{"compound": "Ag1 Ca1 Ga3", "space_group": "I4mm, #107", "method": "r2SCAN", "bulk elastic modulus [GPa]": 65}
{"compound": "H1 In1 S2", "space_group": "Pmn21, #31", "method": "r2SCAN", "bulk elastic modulus [GPa]": 53}
{"compound": "Cu1 Ga2 Ir2 Mg1 Ti2", "space_group": "P-4m2, #115", "method": "r2SCAN", "bulk elastic modulus [GPa]": 175}
{"compound": "Ca3 Si4 Sr5", "space_group": "Pm, #6", "method": "r2SCAN", "bulk elastic modulus [GPa]": 36}
{"compound": "IrIn2", "space_group": "I4/mcm", "method": "r2SCAN", "bulk elastic modulus [GPa]": 92}
{"compound": "Ca4 Sb2 Te1", "space_group": "I-42d, #122", "method": "r2SCAN+rVV10", "bulk elastic modulus [GPa]": 42}
{"compound": "Ca4CuAl3", "space_group": "Pmm2", "method": "r2SCAN", "bulk elastic modulus [GPa]": 34}
{"compound": "Mg8Rh2In", "space_group": "C2/m", "method": "r2SCAN", "bulk elastic modulus [GPa]": 42}
{"compound": "F2 S3 Sn1 Sr2", "space_group": "Pnma, #62", "method": "r2SCAN", "bulk elastic modulus [GPa]": 50}
{"compound": "NaMn3Cl8", "space_group": "C2/m", "method": "r2SCAN+U+rVV10", "bulk elastic modulus [GPa]": 20}
{"compound": "Fe1 In2 O4", "space_group": "I41/amd, #141", "method": "r2SCAN+U", "bulk elastic modulus [GPa]": 154}
{"compound": "Ba3 La1 O4", "space_group": "C2/m, #12", "method": "r2SCAN", "bulk elastic modulus [GPa]": 84}
{"compound": "Cl5 K2 N1 O1 Ru1", "space_group": "Pnma, #62", "method": "r2SCAN", "bulk elastic modulus [GPa]": 16}
{"compound": "Cu2 Fe1 O4 Sc1", "space_group": "P-3m1, #164", "method": "r2SCAN+U", "bulk elastic modulus [GPa]": 154}
{"compound": "Ba9 Ca3 Fe8 La4 O30", "space_group": "P1, #1", "method": "r2SCAN+U", "bulk elastic modulus [GPa]": 99}
{"compound": "Al3 Mg1 Ni1", "space_group": "P21/m, #11", "method": "r2SCAN", "bulk elastic modulus [GPa]": 87}
{"compound": "S3 Sc6 Se2 Te1", "space_group": "C2/m, #12", "method": "r2SCAN", "bulk elastic modulus [GPa]": 91}
{"compound": "Er3 Ga2 Ni6", "space_group": "Im-3m, #229", "method": "r2SCAN", "bulk elastic modulus [GPa]": 116}
{"compound": "Hf4TaRu5", "space_group": "P4/mmm", "method": "r2SCAN", "bulk elastic modulus [GPa]": 219}
{"compound": "Y5CuAu4", "space_group": "P4/mmm", "method": "r2SCAN", "bulk elastic modulus [GPa]": 90}
{"compound": "Ni1 O4 Sc1 Zn1", "space_group": "C2/c, #15", "method": "r2SCAN+U", "bulk elastic modulus [GPa]": 169}
{"compound": "Ta5 Ti1 W2", "space_group": "I4/mmm, #139", "method": "r2SCAN", "bulk elastic modulus [GPa]": 208}
{"compound": "Ag1 Au5 Ga1", "space_group": "P4/mmm, #123", "method": "r2SCAN", "bulk elastic modulus [GPa]": 127}
{"compound": "Co1 Ti5 Zn4", "space_group": "P4/mmm, #123", "method": "r2SCAN", "bulk elastic modulus [GPa]": 122}
{"compound": "Rh1 Si4", "space_group": "P3121, #152", "method": "r2SCAN", "bulk elastic modulus [GPa]": 139}
{"compound": "Co4 Pt3", "space_group": "I4/mmm, #139", "method": "r2SCAN", "bulk elastic modulus [GPa]": 233}
{"compound": "TiPtAu", "space_group": "P4/nmm", "method": "r2SCAN", "bulk elastic modulus [GPa]": 191}
{"compound": "DyNi4Si", "space_group": "Cmmm", "method": "r2SCAN", "bulk elastic modulus [GPa]": 172}
{"compound": "Ru4Ir5Zn", "space_group": "P4/mmm", "method": "r2SCAN", "bulk elastic modulus [GPa]": 314}
{"compound": "Rb2HPO4·2H2O", "space_group": "P21/c, #14", "method": "r2SCAN", "bulk elastic modulus [GPa]": 29}
{"compound": "Al1 Co6 Si1", "space_group": "P4/mmm, #123", "method": "r2SCAN", "bulk elastic modulus [GPa]": 208}
{"compound": "Co2 In1 Sc6", "space_group": "Immm, #71", "method": "r2SCAN", "bulk elastic modulus [GPa]": 74}